Calculated properties

TaTiB$_{4}$ [P6/mmm] by mBEEF -> N(E) within ~0.2 eV of E$_{F}$ 0.226 states/eV per atom
La$_{2}$Rh$_{3}$Ge [R$\bar{3}$m] by HSE06 hybrid DFT -> N(E) within ~0.2 eV of E$_{F}$ 0.404 states/eV per atom
TaBS [R-3m] by vdW-DF2 -> N(E) within ~0.2 eV of E$_{F}$ 0.169 states/eV per atom
V$_{4}$AuSiC$_{2}$ [P$\bar{6}$m2] by HSE06 hybrid DFT -> N(E) within ~0.2 eV of E$_{F}$ 0.426 states/eV per atom